Within r2SCAN+rVV10, NaZnCl₃ in C2/c, no. 15 is found to have a m_e* at 12° from a of 0.44 m0, an electron effective mass at 12° from the normal to the ab plane of 0.48 m0 and a b-axis electron effective mass of 0.50 m0.
BaYIn in P4/nmm, no. 129 was studied in r2SCAN, where its real part of the relative permittivity at 633 nm equals 3.2 and its imaginary part of the dielectric function at 633 nm equals 16.